{"compound": "La₃Au₈Al₃", "space_group": "P-1", "system": "neutral vacancy on the Au sublattice (site 1 of 4), 28-atom cell, μ_i = μ_i(pure element)", "method": "PET-MAD-S 1.6 (machine-learned potential)", "formation energy [eV]": 1.03}
{"compound": "Ti₂Fe₃As₂", "space_group": "R3m", "system": "substitutional Y impurity at the Ti site (13-fold site), 12.5% Y doping", "method": "DFT-HSE06", "calculated widest gap near the Fermi level [eV]": 1.419, "calculated gap between filled and empty levels [eV]": 0.000}
{"compound": "AgCu2", "space_group": "P-3m1", "method": "SG4", "volume [Å³ per atom]": 13.3}
{"compound": "LiO₂ (lithium superoxide)", "space_group": "Pbca", "system": "(001) slab, 7.4 Å slab", "method": "DFT-PBEsol", "ionization energy [eV]": 4.91}
{"compound": "Y₃Zn₂Ga", "space_group": "P4/mmm", "system": "neutral Y-on-Zn antisite, supercell of 24 atoms", "method": "r²SCAN+D3(BJ)", "density of states within about 0.4 eV of the Fermi level [states/eV per atom]": 0.839}
{"compound": "Ca₃Cu₄Si₂", "space_group": "C2/m", "system": "neutral vacancy on the Ca sublattice (13-fold site), 27-atom cell, μ_i = μ_i(pure element)", "method": "DFT-PBEsol", "formation energy [eV]": 2.59}
{"compound": "Fe₅Pt₃PdNi(110) slab", "space_group": "P4mm", "system": "3.8 Å slab", "method": "PBEsol+DMFT", "largest lasting moment of a d shell in the paramagnet [μB]": 2.897, "largest instantaneous moment of a d shell [μB]": 3.012}
{"compound": "BSe (boron monoselenide)", "space_group": "Fmm2", "system": "nanosheet, 3-layer stack", "method": "DFT (LDA)", "remark": "doubtful", "electron effective mass [electron masses]": 0.32}